First-principles data

According to PBEsol, MgPd₂Al intermetallic (Fm3̄m, No. 225) has a Hill-averaged Poisson ratio of 0.360, a longitudinal sound speed in the polycrystalline material of 5.117 km/s, a polycrystalline transverse sound velocity of 2.392 km/s and an elastic-constant Debye temperature T_D of 327.6 K.